Simulation summary

Q: What does r2SCAN+rVV10 give for trigonal Zn3O2S in P3?
A: The average volume per atom is 14.1 Å³/atom.

Q: What does DFT-r2SCAN give for K14AgBiO4(PO4)4 in P1?
A: The average volume per atom is 17.2 Å³/atom.

Task: estimate the DFT-r2SCAN result for MnFeN2 in I-42d.
Answer: average volume per atom 10.8 Å³/atom

Task: estimate the DFT-r2SCAN result for CaLa2PtO6 in P21/c (no spin).
Answer: average volume per atom 13.8 Å³/atom

Task: estimate the r2SCAN+rVV10 result for GaSnNO4 in Pmn21.
Answer: average volume per atom 12.8 Å³/atom

Q: What does r2SCAN+rVV10 give for cubic Zn4Sn5Bi6Te in F-43m?
A: The average volume per atom is 33.3 Å³/atom.

Task: estimate the DFT-r2SCAN result for rhombohedral Rh4O3 in R32 (non-spin-polarized).
Answer: average volume per atom 11.7 Å³/atom

Task: estimate the DFT-r2SCAN result for tetragonal ScGa5As in P4/nmm.
Answer: average volume per atom 19.0 Å³/atom